We ran PBEsol on Mg2SnSiN4 (I-4, no. 82) and found that its B0 is 152 GPa.

We ran r2SCAN on a (010) slab of Pb3Se2Te (P21/m, no. 11) (8.8 Å film) (remark: doubtful: it includes the strain energy of another functional's geometry) and found that its surface energy per unit area is 0.31 J m⁻².

We ran r2SCAN on Ba2HfTaO6 (barium hafnium tantalum oxide) (P4/mmm, no. 123) and found that its density of states within about 0.4 eV of the Fermi energy is 0.193 states/eV per atom.

We ran PET-MAD-S 1.6 (machine-learned potential) on ordered PdGe0.25Si0.75 (Pm, no. 6) and found that its volume per atom is 15.1 A^3/atom.

We ran r²SCAN+D3(BJ) on Bi substituting for Sn in SnSi5C6 (R3) (1 in 4) and found that its calculated widest DOS gap near the Fermi level EF is 1.653 eV and its calculated HOMO-LUMO gap is 0.000 eV.

When a neutral Te vacancy in SnGeSeTe (R3m) (28-atom cell) is calculated with PBEsol, the average outward displacement of the defect's nearest neighbors is 0.057 Å and the maximum host-atom displacement is 0.362 Å.

We ran PBEsol on a neutral O vacancy (site 2 of 16) in Ba3SrMo4O16 (barium strontium molybdenum oxide) (P1, no. 1) (24-atom cell, from the pure elements) and found that its ΔEf is 5.17 eV.

We ran PBE on a (001) slab of rocksalt ScN (13.4 Å film) (remark: doubtful) and found that its workfunction is 3.61 eV.